pristine Si(100) in the p(2×2) buckled-dimer reconstruction after an uptake of 16.9 F atoms nm⁻², recoil ejection of SiF3 from the surface, 1.18 nm² cell, 0 K, one simulation of a 4.183 eV kick along the outward normal to the whole SiF3 unit, which is anchored by 1 Si-Si bond and whose Si sits 0.67 Å below the top atom; r²SCAN molecular dynamics; SiF3 height at 16.99 fs relative to its initial position: 0.50 angstrom; SiF3 height at 39.57 fs relative to its initial position: 1.07 angstrom; SiF3 height at 62.45 fs relative to its initial position: 1.51 angstrom; SiF3 height at 98.41 fs relative to its initial position: 2.00 angstrom